{"formula": "Ti2Au2In", "sg": "P4/mbm", "xc": "r2SCAN", "5p-projected electron count per In site in the occupied bands": 2.6, "indium 5p band centre (filled states only, Fermi level at zero) [eV]": -3.41}
{"formula": "Ca3Cu8Zn", "sg": "R3m", "xc": "r2SCAN", "3d-projected electron count per Cu site in the occupied bands": 9.8, "copper 3d band centre (filled states only, Fermi level at zero) [eV]": -3.18, "3d-projected electron count per Zn site in the occupied bands": 10, "zinc 3d band centre (filled states only, Fermi level at zero) [eV]": -7.33}
{"formula": "CeAu3Al7", "sg": "R-3c", "xc": "r2SCAN", "5d-projected electron count per Ce site in the occupied bands": 2.5, "cerium 5d band centre (filled states only, Fermi level at zero) [eV]": -2.60, "4f-projected electron count per Ce site in the occupied bands": 1.1, "cerium 4f band centre (filled states only, Fermi level at zero) [eV]": -0.29, "5d-projected electron count per Au site in the occupied bands": 9.5, "gold 5d band centre (filled states only, Fermi level at zero) [eV]": -6.03}
{"formula": "RbSnF3", "sg": "P21/c", "xc": "r2SCAN", "4p-projected electron count per Rb site in the occupied bands": 6.0, "occupied Rb 4p band centre relative to the VBM [eV]": -9.18, "5s-projected electron count per Sn site in the occupied bands": 1.6, "occupied Sn 5s band centre relative to the VBM [eV]": -3.32, "5p-projected electron count per Sn site in the occupied bands": 1.0, "occupied Sn 5p band centre relative to the VBM [eV]": -2.94}
{"formula": "quadruple perovskite PrCu3Mn4O12", "sg": "Im-3", "xc": "r2SCAN+U", "5d-projected electron count per Pr site in the occupied bands": 1.2, "praseodymium 5d band centre (filled states only, Fermi level at zero) [eV]": -4.25, "3d-projected electron count per Cu site in the occupied bands": 9.2, "copper 3d band centre (filled states only, Fermi level at zero) [eV]": -4.15, "3d-projected electron count per Mn site in the occupied bands": 4.8, "manganese 3d band centre (filled states only, Fermi level at zero) [eV]": -4.92}
{"formula": "Ti5NbSn2", "sg": "P-4m2", "xc": "r2SCAN", "3d-projected electron count per Ti site in the occupied bands": 2.9, "titanium 3d band centre (filled states only, Fermi level at zero) [eV]": -1.33, "4d-projected electron count per Nb site in the occupied bands": 4.6, "niobium 4d band centre (filled states only, Fermi level at zero) [eV]": -1.60, "5s-projected electron count per Sn site in the occupied bands": 1.3, "tin 5s band centre (filled states only, Fermi level at zero) [eV]": -8.31}
{"formula": "Pd5Ag5Au2", "sg": "C2/m", "xc": "r2SCAN", "4d-projected electron count per Pd site in the occupied bands": 9.5, "palladium 4d band centre (filled states only, Fermi level at zero) [eV]": -2.01, "4d-projected electron count per Ag site in the occupied bands": 9.8, "silver 4d band centre (filled states only, Fermi level at zero) [eV]": -4.35, "5d-projected electron count per Au site in the occupied bands": 9.8, "gold 5d band centre (filled states only, Fermi level at zero) [eV]": -4.09}
{"formula": "BaCuAgSb2", "sg": "P4/nmm", "xc": "r2SCAN+rVV10", "5s-projected electron count per Sb site in the occupied bands": 1.8, "antimony 5s band centre (filled states only, Fermi level at zero) [eV]": -9.29, "5p-projected electron count per Sb site in the occupied bands": 4.1, "antimony 5p band centre (filled states only, Fermi level at zero) [eV]": -2.72}
{"formula": "C4H9NaO7", "sg": "P-1", "xc": "r2SCAN+rVV10", "1s-projected electron count per H site in the occupied bands": 0.4, "occupied H 1s band centre relative to the VBM [eV]": -5.58, "2p-projected electron count per C site in the occupied bands": 2.4, "occupied C 2p band centre relative to the VBM [eV]": -4.60, "2p-projected electron count per O site in the occupied bands": 4.9, "occupied O 2p band centre relative to the VBM [eV]": -2.64}
{"formula": "Tl4BiF7", "sg": "C2/m", "xc": "r2SCAN+rVV10", "6s-projected electron count per Tl site in the occupied bands": 1.8, "occupied Tl 6s band centre relative to the VBM [eV]": -2.72, "6p-projected electron count per Tl site in the occupied bands": 0.6, "occupied Tl 6p band centre relative to the VBM [eV]": -3.08, "6s-projected electron count per Bi site in the occupied bands": 1.8, "occupied Bi 6s band centre relative to the VBM [eV]": -7.68}
{"formula": "C10H15ClN4O4", "sg": "P21", "xc": "r2SCAN+rVV10", "2p-projected electron count per C site in the occupied bands": 2.6, "occupied C 2p band centre relative to the VBM [eV]": -5.87, "1s-projected electron count per H site in the occupied bands": 0.7, "occupied H 1s band centre relative to the VBM [eV]": -5.86, "2p-projected electron count per O site in the occupied bands": 4.5, "occupied O 2p band centre relative to the VBM [eV]": -3.78}
{"formula": "Ba2PtGa", "sg": "P21/m", "xc": "r2SCAN", "4p-projected electron count per Ga site in the occupied bands": 2.9, "gallium 4p band centre (filled states only, Fermi level at zero) [eV]": -1.79}
{"formula": "Hf2Ta3Ge4", "sg": "P21/c", "xc": "r2SCAN", "5d-projected electron count per Hf site in the occupied bands": 3.1, "hafnium 5d band centre (filled states only, Fermi level at zero) [eV]": -3.02, "5d-projected electron count per Ta site in the occupied bands": 4.2, "tantalum 5d band centre (filled states only, Fermi level at zero) [eV]": -3.09, "4s-projected electron count per Ge site in the occupied bands": 1.2, "germanium 4s band centre (filled states only, Fermi level at zero) [eV]": -10.22}
{"formula": "Ti2Co4Ga3", "sg": "P-3m1", "xc": "r2SCAN", "4p-projected electron count per Ga site in the occupied bands": 2.6, "gallium 4p band centre (filled states only, Fermi level at zero) [eV]": -4.06}
{"formula": "ThAl2", "sg": "Fd-3m", "xc": "r2SCAN", "6d-projected electron count per Th site in the occupied bands": 3.0, "thorium 6d band centre (filled states only, Fermi level at zero) [eV]": -2.26, "5f-projected electron count per Th site in the occupied bands": 0.5, "thorium 5f band centre (filled states only, Fermi level at zero) [eV]": -1.28, "3p-projected electron count per Al site in the occupied bands": 2.0, "aluminum 3p band centre (filled states only, Fermi level at zero) [eV]": -3.11}
{"formula": "Ca2Al3", "sg": "Fdd2", "xc": "r2SCAN", "3p-projected electron count per Al site in the occupied bands": 2.7, "aluminum 3p band centre (filled states only, Fermi level at zero) [eV]": -2.30}
{"formula": "BaPt2SnSb", "sg": "P21/m", "xc": "r2SCAN", "5p-projected electron count per Ba site in the occupied bands": 6.0, "barium 5p band centre (filled states only, Fermi level at zero) [eV]": -13.40, "5d-projected electron count per Pt site in the occupied bands": 9.2, "platinum 5d band centre (filled states only, Fermi level at zero) [eV]": -3.34, "5s-projected electron count per Sn site in the occupied bands": 1.5, "tin 5s band centre (filled states only, Fermi level at zero) [eV]": -7.55}
{"formula": "ordered Rb0.5Li0.5HgBr3", "sg": "P1", "xc": "r2SCAN+rVV10", "4p-projected electron count per Rb site in the occupied bands": 6.0, "occupied Rb 4p band centre relative to the VBM [eV]": -9.21, "5d-projected electron count per Hg site in the occupied bands": 10, "occupied Hg 5d band centre relative to the VBM [eV]": -5.56, "4p-projected electron count per Br site in the occupied bands": 5.6, "occupied Br 4p band centre relative to the VBM [eV]": -1.29}
{"formula": "CrSbO2F6", "sg": "P-1", "xc": "r2SCAN+U+rVV10", "2p-projected electron count per O site in the occupied bands": 4.7, "occupied O 2p band centre relative to the VBM [eV]": -3.32, "2p-projected electron count per F site in the occupied bands": 5.5, "occupied F 2p band centre relative to the VBM [eV]": -3.62}
{"formula": "Li4Ca5Pt4", "sg": "I4/m", "xc": "r2SCAN", "5d-projected electron count per Pt site in the occupied bands": 9.6, "platinum 5d band centre (filled states only, Fermi level at zero) [eV]": -2.78}
{"formula": "VRu6Ga5", "sg": "Immm", "xc": "r2SCAN", "4p-projected electron count per Ga site in the occupied bands": 2.1, "gallium 4p band centre (filled states only, Fermi level at zero) [eV]": -3.88}
{"formula": "Y7Ir2Te2", "sg": "Imm2", "xc": "r2SCAN", "4d-projected electron count per Y site in the occupied bands": 2.0, "yttrium 4d band centre (filled states only, Fermi level at zero) [eV]": -2.00, "5d-projected electron count per Ir site in the occupied bands": 8.1, "iridium 5d band centre (filled states only, Fermi level at zero) [eV]": -2.63, "5s-projected electron count per Te site in the occupied bands": 1.6, "tellurium 5s band centre (filled states only, Fermi level at zero) [eV]": -12.29}
{"formula": "MoFe2Pt", "sg": "I-4m2", "xc": "r2SCAN", "4d-projected electron count per Mo site in the occupied bands": 5.3, "molybdenum 4d band centre (filled states only, Fermi level at zero) [eV]": -3.12, "3d-projected electron count per Fe site in the occupied bands": 6.7, "iron 3d band centre (filled states only, Fermi level at zero) [eV]": -2.79, "5d-projected electron count per Pt site in the occupied bands": 8.9, "platinum 5d band centre (filled states only, Fermi level at zero) [eV]": -4.53}
{"formula": "Sr2NdCu2NbO8", "sg": "I4/mcm", "xc": "r2SCAN+U", "2p-projected electron count per O site in the occupied bands": 5.1, "occupied O 2p band centre relative to the VBM [eV]": -2.73}
{"formula": "DyV6Sn6", "sg": "P6/mmm", "xc": "r2SCAN", "5d-projected electron count per Dy site in the occupied bands": 2.5, "dysprosium 5d band centre (filled states only, Fermi level at zero) [eV]": -2.32, "3d-projected electron count per V site in the occupied bands": 4.0, "vanadium 3d band centre (filled states only, Fermi level at zero) [eV]": -1.40, "5s-projected electron count per Sn site in the occupied bands": 1.4, "tin 5s band centre (filled states only, Fermi level at zero) [eV]": -7.66}
{"formula": "La9Ni5O19", "sg": "Fmm2", "xc": "r2SCAN+U", "5d-projected electron count per La site in the occupied bands": 1.2, "occupied La 5d band centre relative to the VBM [eV]": -3.12, "4f-projected electron count per La site in the occupied bands": 0.2, "occupied La 4f band centre relative to the VBM [eV]": -2.27, "3d-projected electron count per Ni site in the occupied bands": 8.2, "occupied Ni 3d band centre relative to the VBM [eV]": -3.17}
{"formula": "RbAlThS4", "sg": "P21/m", "xc": "r2SCAN+rVV10", "4p-projected electron count per Rb site in the occupied bands": 6.0, "occupied Rb 4p band centre relative to the VBM [eV]": -10.05, "3p-projected electron count per Al site in the occupied bands": 1.6, "6d-projected electron count per Th site in the occupied bands": 2.2, "5f-projected electron count per Th site in the occupied bands": 0.6, "occupied Th 5f band centre relative to the VBM [eV]": -1.54}
{"formula": "KCuZrTe2S", "sg": "Cmcm", "xc": "r2SCAN+rVV10", "5s-projected electron count per Te site in the occupied bands": 1.8, "tellurium 5s band centre (filled states only, Fermi level at zero) [eV]": -11.36, "5p-projected electron count per Te site in the occupied bands": 4.7, "tellurium 5p band centre (filled states only, Fermi level at zero) [eV]": -2.84, "3p-projected electron count per S site in the occupied bands": 4.9, "sulfur 3p band centre (filled states only, Fermi level at zero) [eV]": -4.04}
{"formula": "Ba3Zn2Ga4", "sg": "P-6m2", "xc": "r2SCAN", "4p-projected electron count per Ga site in the occupied bands": 2.8, "gallium 4p band centre (filled states only, Fermi level at zero) [eV]": -1.91}
{"formula": "Cs2LiMnS4", "sg": "Fddd", "xc": "r2SCAN+rVV10", "5p-projected electron count per Cs site in the occupied bands": 6.0, "occupied Cs 5p band centre relative to the VBM [eV]": -7.79, "3d-projected electron count per Mn site in the occupied bands": 5.6, "occupied Mn 3d band centre relative to the VBM [eV]": -2.95, "3p-projected electron count per S site in the occupied bands": 4.8, "occupied S 3p band centre relative to the VBM [eV]": -1.90}
{"formula": "orthorhombic zinc monoantimonide", "sg": "Pbca", "xc": "r2SCAN", "3d-projected electron count per Zn site in the occupied bands": 10, "occupied Zn 3d band centre relative to the VBM [eV]": -7.69, "5s-projected electron count per Sb site in the occupied bands": 1.8, "occupied Sb 5s band centre relative to the VBM [eV]": -9.62, "5p-projected electron count per Sb site in the occupied bands": 4.0, "occupied Sb 5p band centre relative to the VBM [eV]": -3.03}
{"formula": "CaPdO3", "sg": "Imma", "xc": "r2SCAN", "4d-projected electron count per Pd site in the occupied bands": 7.9, "occupied Pd 4d band centre relative to the VBM [eV]": -4.02, "2p-projected electron count per O site in the occupied bands": 5.0, "occupied O 2p band centre relative to the VBM [eV]": -2.79}